[DFT-r2SCAN] orthorhombic Ga3InPNAs2 (space group Pmm2), superlattice with 1/1 periodicity: formation energy from the elements = -0.3 eV/atom
[RPA@r²SCAN] rhombohedral ZnBaO2 (space group R-3m): formation energy from the elements = -2.1 eV/atom
[DFT-r2SCAN] rhombohedral GaAg3Ca2 (space group R-3m): formation energy from the elements = -0.3 eV/atom
[BEEF-vdW] AgAuCu4 (space group C2/m), 2 + 2 superlattice (remark: doubtful: it includes the strain energy of another functional's geometry): formation energy from the elements = 0.1 eV/atom
[MACE-MPA-0 (machine-learned potential)] tetragonal Co6TiTa (space group I4mm), superlattice with 1/1 periodicity: formation energy from the elements = -0.2 eV/atom
[DFT-PBEsol] orthorhombic SnCoCuAu (space group Pmmm): formation energy from the elements = 0.0 eV/atom
[vdW-DF] monoclinic Ag3Cu3Ba4 (space group P2/m), superlattice with 1/1 periodicity (remark: doubtful: it includes the strain energy of another functional's geometry): formation energy from the elements = -0.2 eV/atom
[PET-OMat-S (machine-learned potential)] tetragonal NiCoPt2Pd2 (space group P4mm), superlattice with 1/1 periodicity: formation energy from the elements = -0.1 eV/atom
[DFT-PBEsol] tetragonal InAlPt (space group P4/nmm), superlattice with 1/1 periodicity: formation energy from the elements = -0.7 eV/atom
[LAK] MnP-type ZrTe (remark: doubtful: it includes the strain energy of another functional's geometry): formation energy from the elements = -0.8 eV/atom
[TPSS] monoclinic AlKSb (space group C2/m) (remark: doubtful: it includes the strain energy of another functional's geometry): formation energy from the elements = -0.3 eV/atom
[RPA@r²SCAN] trigonal Pb3Ir2 (space group P-3m1): formation energy from the elements = 0.3 eV/atom
[DFT (LDA)] Co3Pt (space group I4/mmm): formation energy from the elements = 0.0 eV/atom
[RPA@r²SCAN] cubic AgNi4Hf (space group F-43m): formation energy from the elements = -0.3 eV/atom
[DFT-r2SCAN] tetragonal Ni4Nb3Ta (space group I4mm): formation energy from the elements = -0.2 eV/atom
[BEEF-vdW] monoclinic TiZrHfN (space group Cm), superlattice with 2/2 periodicity: formation energy from the elements = -0.9 eV/atom
[vdW-DF2] tetragonal GeSiC (space group I-4m2): formation energy from the elements = 0.4 eV/atom
[AM05] monoclinic GaAlSc2N4 (space group Pm), superlattice with 1/1 periodicity (remark: doubtful: it includes the strain energy of another functional's geometry): formation energy from the elements = -1.4 eV/atom
[DFT-PBEsol] orthorhombic RbKBr2F2 (space group Cmmm), superlattice with 1/1 periodicity: formation energy from the elements = -1.9 eV/atom
[r²SCAN+rVV10] Pt2Mo-type Ni2V (space group Immm): formation energy from the elements = -0.2 eV/atom
[DFT-PBEsol] tetragonal Al2SbAs (space group P-42_1m), superlattice with 2/2 periodicity: formation energy from the elements = -0.2 eV/atom
[BLYP] tetragonal Ni4Co2MoMn (space group P4/mmm), superlattice with 1/1 periodicity (remark: doubtful: it includes the strain energy of another functional's geometry): formation energy from the elements = 0.0 eV/atom
[MS-PBEl] ZrGe (space group Pnma) (remark: doubtful: it includes the strain energy of another functional's geometry): formation energy from the elements = -0.9 eV/atom
[DFT (LDA)] orthorhombic InSr2Si (space group Amm2) (remark: doubtful: it includes the strain energy of another functional's geometry): formation energy from the elements = -0.5 eV/atom
[vdW-DF2] monoclinic Co2TiHfB6 (space group C2/m), superlattice with 2/2 periodicity: formation energy from the elements = -0.5 eV/atom
[r²SCAN+rVV10] tetragonal RuLaGe (space group P4/nmm): formation energy from the elements = -0.7 eV/atom
[PBEsol+D3(BJ)] monoclinic Cd2Mg2SSe3 (space group Cm) (remark: doubtful: it includes the strain energy of another functional's geometry): formation energy from the elements = -0.9 eV/atom
[DFT-HSE06] TiNbIr2SiGe (space group P3m1), 1 + 1 superlattice (remark: doubtful: it includes the strain energy of another functional's geometry): formation energy from the elements = -0.9 eV/atom
[DFT-PBEsol] Pd4Ag2AlGa (space group Pmmm), 1 + 1 superlattice: formation energy from the elements = -0.5 eV/atom
[AM05] tetragonal Zn2Rh2Ir2TiTa (space group P-4m2), superlattice with 1/1 periodicity (remark: doubtful: it includes the strain energy of another functional's geometry): formation energy from the elements = -0.6 eV/atom
[MACE-MPA-0 (machine-learned potential)] MnP-type NiGe: formation energy from the elements = -0.3 eV/atom
[DFT-PBEsol] tetragonal Pt4Fe2WMo (space group P4/mmm), superlattice with 2/2 periodicity: formation energy from the elements = -0.2 eV/atom